Calculated properties

crystal & space group & method & result \\
\hline
Zr4Au3 & I4/mmm, No. 139 & r2SCAN & cell volume per atom 20 A^3/atom \\
Sr2Fe3Sb(PO4)6 & R3, No. 146 & r2SCAN+U & depth of the other spin channel's band edge below the valence band maximum 0.18 eV; onset of opposite-spin states above the bottom of the conduction band 0.11 eV \\
BaYbCo4O7 & Pna21, No. 33 & r2SCAN+U & nearest-neighbour bond length d(Co–O) 1.85 Å; nearest-neighbour bond length d(Yb–O) 2.18 Å; nearest-neighbour bond length d(Ba–O) 2.78 Å \\
Sr2HfZrP4 & P2/m & r2SCAN & nearest-neighbour bond length d(Hf–P) 2.67 Å; nearest-neighbour bond length d(Zr–P) 2.69 Å; nearest-neighbour bond length d(Sr–P) 3.01 Å \\
TlNiAu2O6 & C2/c & r2SCAN+U shifted to the HSE06 gap & refractive index at 7° from [001] at a wavelength of 589 nm 2.78; real part of the refractive index for E ∥ b at 589 nm 3.46; refractive index nearly perpendicular to (100) at a wavelength of 589 nm 3.70 \\
Rh3In2Sn2 & R-3m & r2SCAN & DOS(EF) 0.25 per eV per atom \\
MnSiB & P21/m, No. 11 & r2SCAN & optical dielectric constant (real part, 633 nm) 20; imaginary part of the dielectric constant at a wavelength of 633 nm 17 \\
Mg2Pd3Hg & Cmmm, No. 65 & r2SCAN & palladium 4d occupation number per atom 9.6; DOS-weighted average of E − EF over occupied Pd 4d states -3.03 eV; mercury 5d occupation number per atom 9.9; DOS-weighted average of E − EF over occupied Hg 5d states -7.97 eV \\
BaMn(SO4)2 & C2/m, No. 12 & r2SCAN+U & abs(CQ) for Mn 18.0 MHz; highest nuclear quadrupole resonance frequency of manganese 5.32 MHz; electric field gradient Vzz at S -0.65 ×10²¹ V/m²; ηQ(S) 0.38; abs(CQ) for S 1.10 MHz; highest nuclear quadrupole resonance frequency of sulfur 0.561 MHz \\
Mg2ZrAg3 & P4/mmm, No. 123 & r2SCAN & cell volume per atom 19 A^3/atom \\
C6H16Cl2GeP2 & C2/c, No. 15 & r2SCAN+rVV10 & elastic constant C44 7.0 GPa; elastic constant C55 6.9 GPa; elastic constant C66 6.4 GPa; elastic constant C15 -3.3 GPa; elastic constant C25 -0.2 GPa; elastic constant C35 -3.2 GPa \\
Ce8CrS17 & C2/m, No. 12 & r2SCAN & nearest-neighbour bond length d(Cr–S) 2.35 Å; nearest-neighbour bond length d(Ce–S) 2.77 Å \\